Calculated properties

decomposition of adsorbed CH3N(CH3)CH2CHCH2 to adsorbed N(CH3)2 and adsorbed CH2CHCH2 on Al-terminated θ-CuAl2(001); rev-vdW-DF2; transition-state C–N bond length for the bond being broken 2.16 angstrom; magnitude of the imaginary frequency at the transition state in the rigid-slab approximation 287 cm⁻¹; net atomic Bader charges summed over the adsorbate in the transition state -1.56 e; ΔZPE‡ (forward) -0.11 eV
the reaction CH3C(N)N* → CH3CN* + N* on Co(0001); rev-vdW-DF2 (remark: the program warned about an electronic state); transition-state C–N bond length for the bond being broken 1.96 angstrom; magnitude of the imaginary frequency at the transition state in the rigid-slab approximation 399 cm⁻¹; net atomic Bader charges summed over the adsorbate in the transition state -1.22 e; ΔZPE‡ (forward) -0.06 eV
reaction CH3NH* → CH3* + NH* on Si-terminated MnP-type RhSi(011) (axes b < a < c); rev-vdW-DF2; transition-state C–N bond length for the bond being broken 2.08 angstrom; magnitude of the imaginary frequency at the transition state in the rigid-slab approximation 491 cm⁻¹; net atomic Bader charges summed over the adsorbate in the transition state -0.86 e; ΔZPE‡ (forward) -0.10 eV
splitting of chemisorbed HCN into adsorbed CH and a nitrogen adatom on Si-terminated C54-type TiSi2(111); rev-vdW-DF2; transition-state C–N bond length for the bond being broken 1.90 angstrom; magnitude of the imaginary frequency at the transition state in the rigid-slab approximation 600 cm⁻¹; net atomic Bader charges summed over the adsorbate in the transition state -2.77 e; ΔZPE‡ (forward) -0.08 eV
CH3N(C)CH3(ads) → N(CH3)2(ads) + C(ads) on mixed-terminated (Al/Rh) RhAl(110); rev-vdW-DF2; transition-state C–N bond length for the bond being broken 2.51 angstrom; magnitude of the imaginary frequency at the transition state in the rigid-slab approximation 81 cm⁻¹; net atomic Bader charges summed over the adsorbate in the transition state -1.18 e; ΔZPE‡ (forward) -0.09 eV
decomposition of adsorbed CH3N(C)CHCH2N(CH2)CH2 to adsorbed CH3N(C)CHCH2 and adsorbed CH2NCH2 on Al/Co-terminated CoAl(110); rev-vdW-DF2; transition-state C–N bond length for the bond being broken 1.87 angstrom; magnitude of the imaginary frequency at the transition state in the rigid-slab approximation 450 cm⁻¹; net atomic Bader charges summed over the adsorbate in the transition state -1.47 e; ΔZPE‡ (forward) -0.07 eV
CH3NH(ads) → CH3(ads) + NH(ads) on PtSi(011) with Si termination, axes b < a < c; rev-vdW-DF2; transition-state C–N bond length for the bond being broken 2.36 angstrom; magnitude of the imaginary frequency at the transition state in the rigid-slab approximation 522 cm⁻¹; net atomic Bader charges summed over the adsorbate in the transition state -0.91 e; ΔZPE‡ (forward) -0.13 eV
elementary step HCN* → CH* + N* on CH-precovered Ir(111) (5.8 CH/nm²), 1.03 nm² of surface per periodic cell; rev-vdW-DF2; transition-state C–N bond length for the bond being broken 1.73 angstrom; magnitude of the imaginary frequency at the transition state in the rigid-slab approximation 502 cm⁻¹; net atomic Bader charges summed over the adsorbate in the transition state -0.80 e; ΔZPE‡ (forward) -0.05 eV
decomposition of adsorbed CH3C(CH2)NC(CH2)N to adsorbed CH3CCH2 and adsorbed CH2C(N)N on Ni/Si-terminated NiSi(111); rev-vdW-DF2; transition-state C–N bond length for the bond being broken 2.43 angstrom; magnitude of the imaginary frequency at the transition state in the rigid-slab approximation 228 cm⁻¹; net atomic Bader charges summed over the adsorbate in the transition state -3.53 e; ΔZPE‡ (forward) -0.11 eV
HCN(ads) → CH(ads) + N(ads) on Al-terminated γ-TiAl(110); rev-vdW-DF2; transition-state C–N bond length for the bond being broken 1.85 angstrom; magnitude of the imaginary frequency at the transition state in the rigid-slab approximation 473 cm⁻¹; net atomic Bader charges summed over the adsorbate in the transition state -2.98 e; ΔZPE‡ (forward) -0.07 eV
the reaction CCN* → C2* + N* on Si-terminated tetragonal MoSi2(112); rev-vdW-DF2 (remark: a much lower path may exist); transition-state C–N bond length for the bond being broken 2.11 angstrom; magnitude of the imaginary frequency at the transition state in the rigid-slab approximation 202 cm⁻¹; net atomic Bader charges summed over the adsorbate in the transition state -4.13 e; ΔZPE‡ (forward) -0.06 eV
*CH3N → *CH3 + *N on the Al/Ni-terminated NiAl(110) facet; rev-vdW-DF2; transition-state C–N bond length for the bond being broken 2.05 angstrom; magnitude of the imaginary frequency at the transition state in the rigid-slab approximation 518 cm⁻¹; net atomic Bader charges summed over the adsorbate in the transition state -1.57 e; ΔZPE‡ (forward) -0.12 eV
direct dissociation of CN* to adsorbed C and adsorbed N over Ru(10-15); rev-vdW-DF2; transition-state C–N bond length for the bond being broken 2.04 angstrom; magnitude of the imaginary frequency at the transition state in the rigid-slab approximation 415 cm⁻¹; net atomic Bader charges summed over the adsorbate in the transition state -1.22 e; ΔZPE‡ (forward) -0.04 eV
decomposition of surface-bound CHNH to surface-bound CH and NH on silicon-terminated Mo5Si3(110); rev-vdW-DF2; transition-state C–N bond length for the bond being broken 1.74 angstrom; magnitude of the imaginary frequency at the transition state in the rigid-slab approximation 493 cm⁻¹; net atomic Bader charges summed over the adsorbate in the transition state -1.50 e; ΔZPE‡ (forward) -0.11 eV